Calculated properties

According to HSE06, Mg4TeS3 in Amm2 (remark: doubtful: the cell and its end members may not have kept one structure) has an excess enthalpy over a mechanical mixture of P42/mnm MgTe and P42/mnm MgS of 39.46 meV atom⁻¹.